compound & symmetry & system & theory & remark & electron affinity (EA) [eV] & measured \\
\hline
SnSeS & P1, No. 1 & freestanding sheet, 1 layer & LDA & doubtful & 5.57 & - \\
MgZn$_2$O$_3$(010) & Imm2, No. 44 & 4.8 Å film & PBEsol & - & 4.03 & - \\
Bi$_5$SbSe$_9$ & - & freestanding sheet & PBEsol & - & 5.09 & - \\
PbMnCl$_2$I$_2$ & P2/m, No. 10 & freestanding sheet, 2 layers & LDA & - & 4.53 & - \\
InGaPSb & P3m1 & (11-20) surface, 8.5 Å film & PBE & - & 3.92 & - \\
rhombohedral indium sesquioxide(10$\bar{1}$1) & - & 4.6 Å film & PBE & - & 4.82 & In2O3 (Ia-3): electron affinity = 4.5 eV \\
ordered Sn$_{0.5}$Ge$_{0.5}$Se$_{0.5}$Te$_{0.5}$(11$\bar{2}$0) & R3m, No. 160 & 6.3 Å film & HSE06@PBE & - & 4.00 & - \\
CuPt-ordered In$_{0.5}$Ga$_{0.5}$As(11$\bar{2}$0) & R3m, No. 160 & 12.5 Å film & r2SCAN+D4 & - & 4.05 & - \\